Computed values

* amorphous In-Ga-O with In:Ga = 2:1, In atom (bonded to 6 O at 2.00 to 2.56 Å), defect-free, quenched sample 8: HSE06 on r²SCAN geometries (remark: such values missed their lab check, which had only other elements; a learned potential made the glass) C_Q(¹¹⁵In) -295 MHz
* amorphous In2O3, O atom (bonded to 4 In; 2.74 Å from the defect) at interstitial H (charge -1; as a hydroxyl; nearest metals In at 2.6 Å, In at 2.7 Å, In at 2.7 Å, In at 2.7 Å and In at 2.9 Å): HSE06 on r²SCAN geometries (remark: such values missed their lab check; a learned potential made the glass; it may ionize in a larger cell; metals trap two of the electrons, and in HSE06 such forms are almost never as stable as charge +1) electric quadrupole coupling constant C_Q of the O-17 nucleus 2.68 MHz
* zinc-blende SiGe (space group F-43m), Ga on Si's site next to a vacancy of Si, an ordered alloy, charge 0, spin 1/2, about C1 symmetry, nucleus: Ge with 3 Si at 2.42 to 2.51 Å, 3.71 Å from the atom with the most spin: DD-PBE0 on HSE06 geometries (remark: rough, as it's sensitive to the k-mesh; the isotropic part lacks core polarization) ⁷³Ge Fermi contact hyperfine interaction -22.0 MHz, anisotropic ⁷³Ge hyperfine coupling constant b (A∥ = a + 2b) -1.61 MHz
* wurtzite AlN with Mg on 12.5% of the cation sites and compensating vacancies on 4.17% of the N sites, stress-free, one quasi-random Al42Mg6N46 cell, uniform polarization reversal through the layered hexagonal structure: DFT-r2SCAN Ps along c (ΔP/2) 120.4 μC/cm²
* hydroxylated (001)-oriented monoclinic ZrO2 surface with 7.5 × 10¹⁴ bridging OH/cm², band of the O-H stretch of hydrogen-bonded OH bonded to two Zr (3 modes per cell) at the reacting site before the step O-H* + SiMe3(NMe2) → O-SiMe3* + HNMe2, 1.1 nm² cell: rev-vdW-DF2 (remark: not checked against measurements) IIR per cell (E ⊥ surface) 11 km/mol
* protonolysis reaction SiBr2(OH)2(g) + H2O(g) → SiBr(OH)3(g) + HBr(g): PW6B95-D3(BJ)//ωB97X-D3(BJ) (remark: the same calculation in ωB97M-V missed its lab check on activation energies; part of the path wasn't followed, so the barrier may be higher) activation enthalpy at 298 K relative to the separated reactants on the singlet surface 46.8 kJ mol⁻¹
* reaction Rh(MeCp)(chd)* → Rh(chd)* + (MeCp)* on Rh(211) precovered with 7.9 O per nm², 1.78 nm² cell, chd: 1,3-cyclohexadiene: harmonic transition-state theory on r²SCAN+rVV10//rev-vdW-DF2 (remark: the same calculation in rev-vdW-DF2 missed its lab check on clean surfaces' barriers; the layer rearranges into a higher form than its reference, and a lower one may exist; an adsorbate's ring lies on the surface, and has nearly left its metal; the slab's lower magnetic state isn't used; may be too fast, as any rise to the separated fragments isn't counted) log10 kf(200 °C) in s⁻¹ 10.9, log10 kf(300 °C) in s⁻¹ 11.3, log10 kf(400 °C) in s⁻¹ 11.6
* gaseous SbOCl2, name: dichlorooxoantimony: binary-encounter-Bethe (BEB) theory on G0W0 levels//ωB97X-D3(BJ) (remark: not checked against measurements) ionization rate constant Kiz for Maxwellian electrons at Te = 2 eV 2.1e-16 m³/s, ionization rate constant Kiz for Maxwellian electrons at Te = 3 eV 2.1e-15 m³/s, ionization rate constant Kiz for Maxwellian electrons at Te = 5 eV 1.6e-14 m³/s, ionization rate constant Kiz for Maxwellian electrons at Te = 10 eV 8.5e-14 m³/s